With GGA-PBEsol, we obtain for TaCu2Al [P4/mmm] (on the lattice of TaCo2Al) (remark: doubtful) a N(E) within ~0.2 eV of EF of 0.472 states/eV per atom.